DFT results

[DFT (r2SCAN)] Tc2FeAl3 (Pmmm), (110) surface: surface energy = 1.7 J/m²
[r²SCAN+rVV10] Ho3O6Sc(111) surface (Ia-3) (remark: 4f levels left out): ionization potential = 5.8 eV